When an ordered monolayer of the alkene C10H20 (Ge-H* + R-CH=CH2 → Ge-CH2CH2R*, R = octyl) on (111) face of Ge with one Ge–H bond per top-layer atom is calculated with BEEF-vdW on rev-vdW-DF2 geometries (remark: not checked against measurements; a small difference, which magnifies errors), the reaction energy per additional molecule as coverage goes from 3.61 to 4.81 nm⁻² (negative if favourable) is -1.5 eV.
We ran optB88-vdW on rev-vdW-DF2 geometries on an ordered monolayer of the aminosilane C10H12F5NSi (O-H* + R-SiMe2(NMe2) → O-SiMe2R* + HNMe2, R = pentafluorophenyl) on fully OH-capped 4H-SiC(0001) surface, one OH per topmost Si (remark: not checked against measurements; on the hexagonally stacked one of this polytype's two terraces; a small difference, which magnifies errors) and found that its reaction energy per additional molecule as coverage goes from 2.04 to 2.44 nm⁻² (negative if favourable) is 2.6 eV and its reaction energy per additional molecule as coverage goes from 2.44 to 3.05 nm⁻² (negative if favourable) is 0.6 eV.
When an ordered monolayer of the phosphonic acid C12H11O3P (R-PO(OH)2 → RPO3H* + ½ H2, R = biphenyl-4-yl) on bare Au(111) substrate is calculated with optB88-vdW on rev-vdW-DF2 geometries (remark: not checked against measurements; without the herringbone reconstruction; a small difference, which magnifies errors), the reaction energy per additional molecule as coverage goes from 3.43 to 3.92 nm⁻² (negative if favourable) is -1.9 eV and the reaction energy per additional molecule as coverage goes from 3.92 to 4.58 nm⁻² (negative if favourable) is -2.1 eV.
When an ordered monolayer of the alcohol C10H5F17O (R-OH → RO* + H*, R = 1H,1H,2H,2H-perfluorodecyl, H* on a surface anion) on bare (10-10) surface of GaN is calculated with BEEF-vdW on rev-vdW-DF2 geometries (remark: not checked against measurements; a small difference, which magnifies errors), the reaction energy per additional molecule as coverage goes from 2.03 to 2.43 nm⁻² (negative if favourable) is -3.1 eV and the reaction energy per additional molecule as coverage goes from 2.43 to 3.04 nm⁻² (negative if favourable) is -3.8 eV.
When an ordered monolayer of the amine C10H6F17N (R-NH2 → RNH2*, R = 1H,1H,2H,2H-perfluorodecyl) on bare Al(111) is calculated with rev-vdW-DF2 (remark: not checked against measurements; a thicker slab binds a little more weakly; a small difference, which magnifies errors), the reaction energy per additional molecule as coverage goes from 2.42 to 2.90 nm⁻² (negative if favourable) is -0.8 eV and the reaction energy per additional molecule as coverage goes from 2.90 to 3.63 nm⁻² (negative if favourable) is -1.6 eV.
We ran optB88-vdW on rev-vdW-DF2 geometries on an ordered monolayer of the sulfonic acid C4H10O3S (R-SO3H → RSO3* + H*, R = butyl, H* on a surface anion) on bare rutile SnO2(110) (remark: not checked against measurements; sensitive to the slab's thickness; a small difference, which magnifies errors; at one density or more, not every molecule is bonded to the surface) and found that its reaction energy per additional molecule as coverage goes from 3.11 to 4.66 nm⁻² (negative if favourable) is -1.5 eV.
When an ordered monolayer of the phosphonic acid C6H6F9O3P (R-PO(OH)2 → RPO3H* + ½ H2, R = 1H,1H,2H,2H-perfluorohexyl) on bare (110) surface of RuAl is calculated with rev-vdW-DF2 (remark: not checked against measurements; r2SCAN+rVV10's magnetism here may be an artefact; a small difference, which magnifies errors), the reaction energy per additional molecule as coverage goes from 2.28 to 2.66 nm⁻² (negative if favourable) is -1.5 eV and the reaction energy per additional molecule as coverage goes from 2.66 to 3.19 nm⁻² (negative if favourable) is -2.9 eV.
When an ordered monolayer of the phosphonic acid C18H39O3P (R-PO(OH)2 → RPO3* + H2, R = octadecyl) on bare NiAl(110) is calculated with optB88-vdW on rev-vdW-DF2 geometries (remark: not checked against measurements; a small difference, which magnifies errors; at one density or more, the molecules pull a cation off the surface, and may etch it), the reaction energy per additional molecule as coverage goes from 3.46 to 4.33 nm⁻² (negative if favourable) is -1.7 eV.
When an ordered monolayer of the alcohol C4H10O (R-OH → RO* + ½ H2, R = butyl) on bare Cu(100) substrate is calculated with rev-vdW-DF2 (remark: not checked against measurements; a small difference, which magnifies errors), the reaction energy per additional molecule as coverage goes from 3.94 to 4.51 nm⁻² (negative if favourable) is -0.9 eV and the reaction energy per additional molecule as coverage goes from 4.51 to 5.26 nm⁻² (negative if favourable) is -0.7 eV.
When an ordered monolayer of the carboxylic acid C12H24O2 (R-COOH → RCOO* + H*, R = undecyl, H* on a surface anion) on (-111) face of bare monoclinic ZrO2 is calculated with r2SCAN+rVV10 on rev-vdW-DF2 geometries (remark: not checked against measurements; a small difference, which magnifies errors), the reaction energy per additional molecule as coverage goes from 2.25 to 4.51 nm⁻² (negative if favourable) is -2.6 eV.
We ran rev-vdW-DF2 on an ordered monolayer of the aminosilane C22H49NSi (O-H* + R-SiMe2(NMe2) → O-SiMe2R* + HNMe2, R = octadecyl) on hydroxylated α-Al2O3(1-102) surface, 4.1 terminal OH groups and 4.1 bridging OH groups per nm² (remark: not checked against measurements; a small difference, which magnifies errors) and found that its reaction energy per additional molecule as coverage goes from 2.05 to 2.74 nm⁻² (negative if favourable) is -1.4 eV.
We ran BEEF-vdW on rev-vdW-DF2 geometries on an ordered monolayer of the alcohol C4H10O (R-OH → RO* + H*, R = butyl, H* on a surface anion) on uncoated hexagonal La2O3 (0001) (remark: not checked against measurements; a small difference, which magnifies errors; at one density or more, includes a rearrangement of the surface) and found that its reaction energy per additional molecule as coverage goes from 2.99 to 3.74 nm⁻² (negative if favourable) is -1.3 eV and its reaction energy per additional molecule as coverage goes from 3.74 to 4.99 nm⁻² (negative if favourable) is -0.7 eV.
When an ordered monolayer of the sulfonic acid C4H10O3S (R-SO3H → RSO3* + ½ H2, R = butyl) on bare Ag(111) substrate is calculated with optB88-vdW on rev-vdW-DF2 geometries (remark: not checked against measurements; a small difference, which magnifies errors), the reaction energy per additional molecule as coverage goes from 3.47 to 3.97 nm⁻² (negative if favourable) is -1.9 eV and the reaction energy per additional molecule as coverage goes from 3.97 to 4.63 nm⁻² (negative if favourable) is -1.2 eV.
We ran optB88-vdW on rev-vdW-DF2 geometries on an ordered monolayer of the amine C8H19N (R-NH2 → RNH2*, R = octyl) on bare (110) surface of RuO2 (remark: not checked against measurements; r2SCAN+rVV10's magnetism here may be an artefact; a small difference, which magnifies errors; at one density or more, without spin, though the layer may be magnetic) and found that its reaction energy per additional molecule as coverage goes from 2.55 to 3.40 nm⁻² (negative if favourable) is -2.1 eV and its reaction energy per additional molecule as coverage goes from 3.40 to 5.10 nm⁻² (negative if favourable) is -1.2 eV.
When an ordered monolayer of the thiol C11H25NS (R-SH → RS* + ½ H2, R = 11-aminoundecyl) on bare W(110) substrate is calculated with optB88-vdW on rev-vdW-DF2 geometries (remark: not checked against measurements; a small difference, which magnifies errors), the reaction energy per additional molecule as coverage goes from 3.54 to 4.04 nm⁻² (negative if favourable) is -3.4 eV and the reaction energy per additional molecule as coverage goes from 4.04 to 4.72 nm⁻² (negative if favourable) is -3.4 eV.
We ran BEEF-vdW on rev-vdW-DF2 geometries on an ordered monolayer of the carboxylic acid C19H38O2 (R-COOH → RCOO* + H*, R = octadecyl, H* on a surface anion) on bare tetragonal SrTiO3(001), TiO2-ended (remark: not checked against measurements; a small difference, which magnifies errors) and found that its reaction energy per additional molecule as coverage goes from 3.30 to 4.95 nm⁻² (negative if favourable) is -1.5 eV.
We ran optB88-vdW on rev-vdW-DF2 geometries on an ordered monolayer of the thiol C11H24S (R-SH → RS* + ½ H2, R = undecyl) on bare Ni(111) substrate (remark: not checked against measurements; a small difference, which magnifies errors) and found that its reaction energy per additional molecule as coverage goes from 3.85 to 4.81 nm⁻² (negative if favourable) is -3.0 eV and its reaction energy per additional molecule as coverage goes from 4.81 to 5.50 nm⁻² (negative if favourable) is -2.9 eV.
We ran BEEF-vdW on rev-vdW-DF2 geometries on an ordered monolayer of the carboxylic acid C13H26O2 (R-COOH → RCOO* + H*, R = dodecyl, H* on a surface anion) on bare (10-10) surface of AlN (remark: not checked against measurements; a small difference, which magnifies errors) and found that its reaction energy per additional molecule as coverage goes from 2.59 to 3.24 nm⁻² (negative if favourable) is -5.6 eV and its reaction energy per additional molecule as coverage goes from 3.24 to 4.32 nm⁻² (negative if favourable) is -3.1 eV.
We ran rev-vdW-DF2 on an ordered monolayer of the thiol C4H10S (R-SH → RS* + ½ H2, R = butyl) on bare CoSi2(111), ending in a Si-Co-Si trilayer (remark: not checked against measurements; a small difference, which magnifies errors) and found that its reaction energy per additional molecule as coverage goes from 3.28 to 4.10 nm⁻² (negative if favourable) is -1.1 eV and its reaction energy per additional molecule as coverage goes from 4.10 to 5.47 nm⁻² (negative if favourable) is 0.0 eV.
We ran BEEF-vdW on rev-vdW-DF2 geometries on an ordered monolayer of the sulfonic acid C6H6O3S (R-SO3H → RSO3* + H*, R = phenyl, H* on a surface anion) on uncoated beta-Ga2O3(010) (remark: not checked against measurements; the uncoated surface has a lower, rebuilt form; a small difference, which magnifies errors) and found that its reaction energy per additional molecule as coverage goes from 1.46 to 2.91 nm⁻² (negative if favourable) is -2.1 eV and its reaction energy per additional molecule as coverage goes from 2.91 to 4.37 nm⁻² (negative if favourable) is -1.1 eV.
When an ordered monolayer of the carboxylic acid C5H10O2 (R-COOH → RCOO* + H*, R = butyl, H* on a surface anion) on bare TiO2(110) in the rutile structure is calculated with BEEF-vdW on rev-vdW-DF2 geometries (remark: not checked against measurements; sensitive to the slab's thickness; a small difference, which magnifies errors; at one density or more, protons moved, so the layer isn't quite the equation's product), the reaction energy per additional molecule as coverage goes from 2.61 to 3.49 nm⁻² (negative if favourable) is -1.0 eV.
When an ordered monolayer of the phosphonic acid C12H11O3P (R-PO(OH)2 → RPO3H* + ½ H2, R = biphenyl-4-yl) on bare Pt(111) substrate is calculated with r2SCAN+rVV10 on rev-vdW-DF2 geometries (remark: not checked against measurements; a small difference, which magnifies errors; at one density or more, includes a rearrangement of the surface), the reaction energy per additional molecule as coverage goes from 4.28 to 5.00 nm⁻² (negative if favourable) is -1.6 eV.
We ran optB88-vdW on rev-vdW-DF2 geometries on an ordered monolayer of the phosphonic acid C10H6F17O3P (R-PO(OH)2 → RPO3H* + H*, R = 1H,1H,2H,2H-perfluorodecyl, H* on a surface anion) on bare GeO2(110) in the rutile structure (remark: not checked against measurements; sensitive to the slab's thickness; a small difference, which magnifies errors; at one density or more, protons moved, so the layer isn't quite the equation's product) and found that its reaction energy per additional molecule as coverage goes from 2.24 to 2.80 nm⁻² (negative if favourable) is -4.2 eV.
When an ordered monolayer of the phosphonic acid C4H11O3P (R-PO(OH)2 → RPO3H* + ½ H2, R = butyl) on bare Ru(10-10) substrate is calculated with r2SCAN+rVV10 on rev-vdW-DF2 geometries (remark: not checked against measurements; a small difference, which magnifies errors), the reaction energy per additional molecule as coverage goes from 3.49 to 4.36 nm⁻² (negative if favourable) is -3.0 eV.